LuHI2 [R3m], temperature: 300, doping: 19 by r2SCAN meta-GGA → transport effective mass at an electron density of 10¹⁹ cm⁻³ and 300 K 0.74 m₀, Fermi surface complexity factor at an electron concentration of 10¹⁹ cm⁻³ and 300 K 7.5, maximum n-type power factor along the best axis at 300 K (τ = 10 fs) 38.8 μW/(cm K²), conductivity effective mass m*<sub>c</sub> for 10¹⁹ cm⁻³ p-type doping at 300 K 1.02 m₀, p-type complexity factor N<sub>v</sub>*K* at 300 K and p = 10¹⁹ cm⁻³ 1.4, maximum p-type power factor along the best axis at 300 K (τ = 10 fs) 5.7 μW/(cm K²)
tetragonal ZnAuPS<sub>4</sub> [I-4], temperature: 300, doping: 19 by r2SCAN meta-GGA → transport effective mass at an electron density of 10¹⁹ cm⁻³ and 300 K 0.32 m₀, Fermi surface complexity factor at an electron concentration of 10¹⁹ cm⁻³ and 300 K 0.9, maximum n-type power factor along the best axis at 300 K (τ = 10 fs) 2.5 μW/(cm K²), conductivity effective mass m*<sub>c</sub> for 10¹⁹ cm⁻³ p-type doping at 300 K 1.29 m₀, p-type complexity factor N<sub>v</sub>*K* at 300 K and p = 10¹⁹ cm⁻³ 3.6, maximum p-type power factor along the best axis at 300 K (τ = 10 fs) 23.9 μW/(cm K²)